DFT results

crystal & space group & case & method & remark & result & experiment \\
\hline
RbGaRu$_2$O$_6$ & P2$_1$/m & - & r²SCAN+rVV10 & - & volume 15.0 Å³/atom & - \\
Ti4RuSi3 & I4/mcm & - & DFT (r2SCAN) & - & energy above competing phases -5 meV/atom & - \\
CsHfF5 & P4/mmm & - & DFT (r2SCAN) & - & formation energy -3.80 eV/atom & - \\
ordered Sr$_{0.8}$Ca$_{0.2}$O & R$\bar{3}$m & - & hybrid DFT (HSE06) & - & net magnetic moment 0.00 μB/atom & - \\
Li$_2$HgO$_2$ & I4/mmm & - & DFT (PBE) & - & theoretical band gap 2.65 eV & - \\
Co$_3$Be$_4$As & R$\bar{3}$m & no spin & DFT (r2SCAN) & - & formation energy -0.07 eV/atom & - \\
Zr2TiMo3 & P63/mmc & - & DFT (PBE) & - & net magnetic moment 0.00 μB/atom & - \\
CsBi & I4$_1$/a & - & DFT (PBE) & - & formation energy -0.40 eV/atom & - \\
KNd$_2$CuS$_4$ & Cmcm & - & r²SCANh & - & density 4.37 g/cm³; energy above competing phases -12 meV/atom & - \\
LiPbIF$_2$ & P4mm & - & r²SCAN+rVV10 & - & net magnetic moment 0.00 μB/atom & - \\
CaAl$_2$O$_4$ (monocalcium aluminate) & Fd$\bar{3}$m & - & hybrid DFT (HSE06) & - & theoretical band gap 5.95 eV & - \\
CaTa2O6 & Pmc21 & gap: HSE06, wavelength: 589, thickness: 500 & an independent-particle absorption spectrum (r²SCAN, shifted to HSE06's gap) & - & Abbe number 28.8 & - \\
Re$_4$Os$_5$Pd & Cm & no spin & DFT (r2SCAN) & - & volume 14.3 Å³/atom & - \\
KCuZnSe2 & I-4m2 & - & DFT (PBE) & - & formation energy -0.70 eV/atom & - \\
Rb$_2$Fe$_2$O$_3$Se & R32 & - & DFT (r2SCAN) & - & largest atomic moment 3.39 μB; magnetisation 0.00 T; lead of parallel spins over the best other order -508 meV per magnetic atom & - \\
Sc$_3$SiN & Pm$\bar{3}$m & - & DFT (PBE) & - & density 3.59 g/cm³; energy above competing phases 52 meV/atom; cohesive energy 5.56 eV/atom; states at Fermi level 0.58 per eV per atom & - \\
SrZnB$_2$O$_5$ & Pc & - & DFT (PBE) & - & net magnetic moment 0.00 μB/atom & - \\
Co$_3$O$_4$ (cobalt(II,III) oxide) & I222 & - & r²SCAN+U & - & largest atomic moment 2.72 μB; magnetisation 0.00 T & Co3O4 (spinel): ordered moment 3.26 μB (for Co, 4.2 K, tetrahedral Co2+ site) \\
HoScO$_2$Cl$_2$ & Pmma & - & hybrid DFT (HSE06) & 4f levels left out & theoretical band gap 5.86 eV & - \\
TmAgTe₂ & P2/m, no. 10 & - & r²SCAN+rVV10 & - & formation energy -1.01 eV/atom & - \\
HfBe$_2$ & P6$_3$/mmc & - & DFT (r2SCAN) & - & density 8.56 g/cm³; energy above competing phases 100 meV/atom; cohesive energy 4.75 eV/atom; states at Fermi level 0.47 per eV per atom & HfBe2 (P6/mmm): density 8.322 g/cm³ (X-ray density) \\
HfMn$_6$Ga$_6$ & Amm2 & - & DFT (r2SCAN) & - & largest atomic moment 3.23 μB; magnetisation 0.00 T; size of the spin polarisation at Fermi level 0.0 %; lead of parallel spins over the best other order -99.2 meV per magnetic atom & - \\
TlNO$_2$ (thallium nitrite) & Cmc2$_1$ & - & G0W0 with spin-orbit coupling & - & theoretical band gap 4.67 eV & - \\
Sc$_2$Co$_2$Pb & P4/mbm & - & DFT (r2SCAN) & - & bulk modulus 89 GPa & - \\
Mg(BF$_4$)$_2$ (magnesium tetrafluoroborate) & P$\bar{3}$m1 & - & vdW-DF-cx & - & exfoliation energy 19.6 meV/Å² & - \\
Co$_2$F$_5$ & C2 & - & r²SCAN+U & - & density 4.12 g/cm³; energy above competing phases 52 meV/atom & - \\
CeThN$_3$ & C2/m & - & DFT (PBEsol) & - & density 9.11 g/cm³ & - \\
YIn(AsO$_4$)$_2$ & I$\bar{4}$m2 & - & r²SCANh & - & theoretical least direct gap 4.37 eV; density 5.33 g/cm³; energy above competing phases 25 meV/atom & - \\
RbCuFeF$_7$ & C2 & - & r²SCAN+U & the magnetic order is undecided & net magnetic moment 0.30 μB/atom & - \\
rock-salt MnO & Fm-3m & start: HSE06 & G0W0@HSE06 & - & band gap by G0W0 from HSE06 3.64 eV; least direct gap within one spin by G0W0 from HSE06 4.22 eV; splitting of the conduction edge between the spins by G0W0 from HSE06 0.00 eV; splitting of the valence edge between the spins by G0W0 from HSE06 0.00 eV & band gap 3.6 eV (manganosite) \\
KCoIO$_6$ & C222$_1$ & - & r²SCAN+U & - & theoretical least direct gap 1.82 eV & - \\
LiLa$_2$TaO$_6$ & R$\bar{3}$ & - & DFT (r2SCAN) & - & net magnetic moment 0.00 μB/atom & - \\